First-principles data

Crystal	Space group	Case	Functional	Result
ScPt3B	Cmm2	-	PBEsol	ρ 14.68 g/cc; density of states at the Fermi level 0.30 per eV per atom
V2C	No. 164	(01-12) face	r²SCAN	electron work function 3.99 eV
SnHf2N MAX phase	No. 194	-	r²SCAN	modulus of elasticity in shear 83 GPa; modulus of elasticity 213 GPa
TiHfSc	No. 187	-	r²SCAN	ρ 7.17 g/cc; energy above the convex hull of competing phases 115 meV per atom; atomization energy per atom 4.92 eV/atom; density of states at the Fermi level 0.96 per eV per atom
OsCuF6	No. 2	-	r²SCAN+U	volume per atom 12.6 Å^3/atom
BiSr4O7	No. 4	-	HSE06	calculated direct gap Eg^dir 2.40 eV; calculated E_gap with SO coupling 2.39 eV
Al2Hg9Ge4F24	No. 147	-	r²SCAN+D4	formation energy per atom -2.26 eV/atom
Re4W5Ti	No. 166	-	r²SCAN	ratio of the second-largest to the largest principal plasma energy 1; solar absorptivity of a planar surface 36 %; light transmittance τv of a layer of thickness 10 nm under daylight illumination 23 %; plasmonic FOM (−Re ε/Im ε) at 633 nm 0.00; R at 633 nm 50 %; ΔR between polarizations at 633 nm 3 points
Y2CS	P63/mmc	-	a photodiode's simulation (drift-diffusion, with HSE06's gap and carriers and r²SCAN's spectrum)	photodiode cut-off frequency 39.97 GHz; bandwidth-efficiency product 39.96 GHz; photocurrent density at saturation 14729.7 A/cm²; quantum efficiency η at λ = 850 nm 100 %
ordered Hg0.5Zn0.5Te	No. 33	-	r²SCAN+rVV10	lattice contribution to the thermal conductivity along a at room temperature (Boltzmann transport, r2SCAN functional) 0.82 W/(m K); lattice thermal conductivity along the b axis at room temperature (BTE, r2SCAN) 0.89 W/(m K); lattice thermal conductivity along the c axis at room temperature (BTE, r2SCAN) 0.98 W/(m K); Λ50 at room temperature (phonon BTE, r2SCAN) 41.9 nm; κL (avg., isotopically pure, 300 K, r2SCAN-BTE) 0.90 W/(m K); fractional four-phonon contribution to the inverse lifetime of heat-carrying phonons at room temperature from Boltzmann transport theory at the r2SCAN level 27.0 %
ZnCaSiH	No. 129	-	r²SCAN	incompressibility 50 GPa
Al4Mn3Ge2	No. 5	-	r²SCAN	modulus of elasticity in shear 40 GPa; modulus of elasticity 104 GPa